Computed values

[ZnCl$_4$]2- in aqueous media, tetrahedral coordination, spin singlet; B3LYP-D4/C-PCM with 12 explicit outer waters; d$_{avg}$(Zn–Cl) 2.323 Å; no. of H-bonds donated to outer H₂O 0.00; total number of HBs accepted from the outer solvating waters 8